DFT results

## Y2BiO2 (space group #139)
WC results
electronic density of states near the Fermi level (within about 0.4 eV): 0.125 states/eV per atom

## Pd12Au3Sb (space group #123), neutral H interstitial (H_i), 32-atom cell
DFT-r2SCAN results
electronic density of states near the Fermi level (within about 0.4 eV): 0.943 states/eV per atom